Computed values

With HSE06, we obtain for a C dangling bond (backed by three Si, a C adatom over a second-layer C) near the interface of nitrided SiO2 on the polar faces of 4H-SiC (0.4 Å into the amorphous SiO2 from interface 1, the Si face, (0001), of 4H-SiC against nitrided SiO2) (remark: one site in one model; shallow levels aren't counted) a stable charge state at the VBM of 4H-SiC of 1 e and a thermodynamically stable charge state with the Fermi level at the 4H-SiC CBM of 0.00 e.